Calculated properties

Task: estimate the r2SCAN meta-GGA result for F-43m GaSb containing 5.5×10²⁰ cm⁻³ of Ge_Ga defects (3.12% of Ga sites) (ordered neutral dopants, lattice constants fixed at pristine r2SCAN+rVV10 values) (remark: the same calculation in HSE06 missed its lab check).
Answer: relative SOC correction to m$_{opt}$ for the undoped host with rigid bands at the same electron concentration n 1 %

Q: What does r2SCAN meta-GGA give for InAs (F-43m) with 6.25% of the In atoms replaced by Ca (1.1×10²¹ cm⁻³) (ordered neutral dopants, lattice constants fixed at pristine r2SCAN+rVV10 values) (remark: the same calculation in HSE06 missed its lab check)?
A: The SOC correction to m*$_{opt}$ for the undoped host with rigid bands filled to the same hole density is 20 %.